When a neutral Ga atom on In's site in clean InAs(110) (1.57 nm² cell) is calculated with r2SCAN+rVV10, the net Bader charge on the Ga atom in the outermost atomic layer is 0.66 e, the Bader charge of Ga in the first subsurface layer is 0.73 e, the net Bader charge on the Ga atom in the third atomic layer is 0.76 e, the net Bader charge on the Ga atom, fourth atomic layer is 0.77 e and the Bader charge of the Ga atom in the sixth atomic layer is 0.78 e.
When Ga on In's site in InAl3P4 in P-43m (an ordered alloy) is calculated with DFT (r2SCAN), the Q_Bader(Ga), q = 0 is 0.92 e.